{"formula": "YPt2Sn", "sg": "P63/mmc, no. 194", "xc": "DFT-r2SCAN", "a-axis lattice constant [Å]": 4.526, "c-axis length [Å]": 9.090, "crystallographic density Dx [g/cm^3]": 12.31, "nearest-neighbor distance averaged over all atoms [Å]": 2.800, "shortest interatomic distance d_min [Å]": 2.735}